We ran optB88-vdW on intermetallic LaCu2ZnHg (F222) and found that its electronic density of states near the Fermi level (within about 0.4 eV) is 0.574 states/eV per atom. When intermetallic ReRh2Al3 (P4/mmm) is calculated with DFT (PBEsol), the electronic density of states near the Fermi level (within about 0.4 eV) is 0.533 states/eV per atom and the max. Γ phonon freq. (computed cell) is 402.4 cm-1. When the barium scandium zirconium oxide Ba3Sc2ZrO9 (P-3m1) (under biaxial strain of +4.5% in the (11-20) plane) is calculated with hybrid DFT (HSE06), the electronic density of states near the Fermi level (within about 0.4 eV) is 0.594 states/eV per atom, the E_strained − E_unstrained is 38.93 meV/atom and the average in-plane stress (σxx + σyy)/2 (tensile > 0) is 8.587 GPa. When intermetallic Ba3CaAg4Sn4 (C2) is calculated with DFT (PBEsol), the electronic density of states near the Fermi level (within about 0.4 eV) is 0.373 states/eV per atom, the Voigt–Reuss–Hill shear modulus is 23.77 GPa, the VRH Young's modulus is 60.81 GPa, the max. Γ phonon freq. (computed cell) is 156.4 cm-1, the mixing enthalpy with respect to Imm2 BaAgSn and Imm2 CaAgSn is 11.22 meV/atom and the polycrystalline Poisson's ratio ν (Hill average) is 0.279. When intermetallic ZrTi3Mo6Cr2 (R3m) is calculated with revTPSS, the electronic density of states near the Fermi level (within about 0.4 eV) is 0.695 states/eV per atom. When intermetallic Ba2Au (C2/m) is calculated with HSEsol+SOC, the electronic density of states near the Fermi level (within about 0.4 eV) is 0.811 states/eV per atom. We ran rev-vdW-DF2 on the yttrium scandium aluminum germanide YSc3Al4Ge4 (Cm) and found that its electronic density of states near the Fermi level (within about 0.4 eV) is 0.342 states/eV per atom. When intermetallic CoPt2Cu (C2/m) is calculated with rVV10, the electronic density of states near the Fermi level (within about 0.4 eV) is 0.912 states/eV per atom, the near-EF spin polarization is -53.14 % and the largest single-site spin moment (m_max) is 1.850 μ_B. When θ-Al2Cu (I4/mcm) is calculated with r2SCAN+rVV10, the electronic density of states near the Fermi level (within about 0.4 eV) is 0.318 states/eV per atom. We ran SCAN on the tantalum vanadium iridium oxide TaVIr2O8 (Immm) and found that its electronic density of states near the Fermi level (within about 0.4 eV) is 0.298 states/eV per atom, its near-EF spin polarization is 19.67 % and its largest single-site spin moment (m_max) is 1.222 μ_B. When intermetallic Pd3Hf (Pm-3m) is calculated with DFT (PBEsol) (remark: doubtful: the average over energy may be far from the value at the Fermi level itself, and can even change the other way), the electronic density of states near the Fermi level (within about 0.4 eV) is 0.470 states/eV per atom. We ran DFT (r2SCAN) on intermetallic Hg2IrCu3 (R-3m) and found that its electronic density of states near the Fermi level (within about 0.4 eV) is 0.391 states/eV per atom and its max. Γ phonon freq. (computed cell) is 299.1 cm-1. We ran DFT (r2SCAN) on intermetallic CaSc2In3 (P2/m) and found that its electronic density of states near the Fermi level (within about 0.4 eV) is 0.742 states/eV per atom and its max. Γ phonon freq. (computed cell) is 227.8 cm-1. We ran DFT (r2SCAN) on intermetallic Ir2Ni (P-3m1) and found that its electronic density of states near the Fermi level (within about 0.4 eV) is 1.111 states/eV per atom, its near-EF spin polarization is -16.99 % and its largest single-site spin moment (m_max) is 0.581 μ_B. We ran DFT (PBEsol) on Mn (manganese) (Fm-3m) and found that its electronic density of states near the Fermi level (within about 0.4 eV) is 1.450 states/eV per atom. We ran hybrid DFT (HSE06) on As4 Au1 In4 Sb1 (Imm2) and found that its electronic density of states near the Fermi level (within about 0.4 eV) is 0.311 states/eV per atom. We ran DFT (r2SCAN) on the hafnium tin niobium selenide Hf2SnNbSe8 (P3m1) and found that its electronic density of states near the Fermi level (within about 0.4 eV) is 0.217 states/eV per atom. We ran HSE12s+SOC on intermetallic TiTaWAl (P4mm) and found that its electronic density of states near the Fermi level (within about 0.4 eV) is 0.420 states/eV per atom. We ran hybrid DFT (HSE06) on C1 Si5 (P-6m2) (under uniaxial strain of -3% in the [1-100] direction) and found that its electronic density of states near the Fermi level (within about 0.4 eV) is 0.071 states/eV per atom, its E_strained − E_unstrained is 8.686 meV/atom and its σ (uniaxial, tension positive) is -5.266 GPa. When intermetallic VPd3 (R-3m) is calculated with AM05, the electronic density of states near the Fermi level (within about 0.4 eV) is 1.051 states/eV per atom, the near-EF spin polarization is 75.16 % and the largest single-site spin moment (m_max) is 1.294 μ_B. We ran r2SCAN+D3(BJ) on Nb4 S5 Se3 (Cm) (in the unit cell of Mo4S5Se3) and found that its electronic density of states near the Fermi level (within about 0.4 eV) is 0.669 states/eV per atom. We ran DFT (PBEsol) on Cl1 K1 N2 Na1 (C2/m) and found that its electronic density of states near the Fermi level (within about 0.4 eV) is 0.450 states/eV per atom, its Voigt–Reuss–Hill shear modulus is 11.85 GPa, its VRH Young's modulus is 30.28 GPa, its max. Γ phonon freq. (computed cell) is 1876 cm-1, its mixing enthalpy with respect to C2/m K2N2Cl and C2/m Na2N2Cl is 15.22 meV/atom and its polycrystalline Poisson's ratio ν (Hill average) is 0.277. When intermetallic VNi2 (Cmcm) (in the unit cell of NbNi2) is calculated with hybrid DFT (HSE06), the electronic density of states near the Fermi level (within about 0.4 eV) is 0.413 states/eV per atom and the max. Γ phonon freq. (computed cell) is 234.4 cm-1. When intermetallic CaYIr2Rh2 (Imm2) is calculated with hybrid DFT (HSE06), the electronic density of states near the Fermi level (within about 0.4 eV) is 0.495 states/eV per atom, the max. Γ phonon freq. (computed cell) is 243.7 cm-1 and the mixing enthalpy with respect to F-43m CaYIr4 and F-43m CaYRh4 is -15.43 meV/atom.